Calculated properties

When zinc-blende ZnSe (F-43m) (at 1 GPa) is calculated with HSE06, the theoretical direct gap E_g,dir is 2.437 eV. When ZnSe (F-43m) at ambient pressure is measured, the band gap is 2.7 eV (bulk).